Crystal & Symmetry & System & Method & Result \\
\hline
tetragonal AgCuZn$_{2}$ intermetallic & I$\bar{4}$m2 & - & r2SCAN & near-Fermi-level density of states (DOS, window half-width ≈ 0.2 eV) 0.222 states/eV per atom; mean Fermi speed 12.74 10⁵ m/s; directionally averaged bare plasma frequency 8.690 eV; intraband plasma energy for polarisation parallel to the basal plane 9.422 eV; directionally averaged resistivity–mean free path product 8.928 10⁻¹⁶ Ω m²; resistivity–mean free path product in the basal plane 7.829 10⁻¹⁶ Ω m² \\
rhombohedral SrCd$_{2}$TeO$_{6}$ & R$\bar{3}$ & - & PBEsol & static k value 17 \\
monoclinic cesium potassium beryllium bromide (CsKBe$_{2}$Br$_{6}$) & Cm & -0.75% biaxial strain in the (100) plane & r2SCAN & cell length a 14.21 angstrom; cell length b 7.366 angstrom; c 6.121 angstrom; ρ$_{calc}$ 3.471 g/cm^3; average nearest-neighbor distance ⟨d$_{NN}$⟩ 2.426 angstrom; shortest Br–neighbor distance in the first coordination shell 2.144 angstrom \\
tetragonal sodium zinc tin sulfide (Na$_{2}$ZnSnS$_{4}$) & I$\bar{4}$2m & - & PBEsol & static k value 7 \\
cubic Cr$_{2}$Co intermetallic & Fd$\bar{3}$m & -0.5% biaxial strain in the (111) plane & LDA & strain energy per atom 0.770 meV atom⁻¹; mean in-plane stress σ$_{∥}$ (positive = tensile) -2.127 GPa \\
NaMgAsO4 & I-4 & - & HSE06 & calculated E$_{gap}$ 5.8 eV \\
orthorhombic scandium zirconium nitride (Sc$_{2}$ZrN$_{3}$) & Immm & - & SevenNet-l3i5 (machine-learned potential) & modulus of rigidity (Hill average) 131.6 GPa; Hill-averaged Young's modulus 326.0 GPa; Poisson's ratio from the Hill-averaged bulk and shear moduli 0.239; longitudinal wave velocity of the polycrystalline aggregate 8.547 km/s; transverse acoustic velocity v$_{T}$ in polycrystalline form 5.008 km/s; elastic-constant Debye temperature T$_{D}$ 726.7 K \\
tetragonal strontium barium sulfide (SrBa$_{3}$S$_{4}$) & P4/mmm & - & r2SCAN & atomic volume 32 Å³/atom \\